Calculations on an O atom (bonded to 4 In; 3.75 Å from the defect) at interstitial H (charge +1; as a hydroxyl; nearest metals Ga at 2.6 Å, In at 2.6 Å, In at 2.8 Å, In at 3.0 Å and In at 3.3 Å) in amorphous phase of In-Ga-Zn-O with 4:1:1 cation stoichiometry with r2SCAN (remark: such values missed their lab check; a learned potential made the glass; the structure isn't a minimum in HSE06; includes a lasting rearrangement of the glass) yield a nuclear quadrupole coupling constant C_Q of ¹⁷O of -3.23 MHz and a quadrupolar asymmetry parameter η<sub>Q</sub> of 0.05. With HSE06 on r²SCAN geometries, we obtain for an O atom (bonded to 1 In and 2 Ga; 2.92 Å from the defect) at interstitial H (charge +1; as a hydroxyl; nearest metals In at 2.5 Å, In at 2.7 Å, In at 2.9 Å, In at 3.2 Å and In at 3.3 Å) in amorphous indium gallium oxide with an atomic In:Ga ratio of 3:1 (remark: such values missed their lab check; a learned potential made the glass) a nuclear quadrupole coupling constant C_Q of ¹⁷O of 6.09 MHz.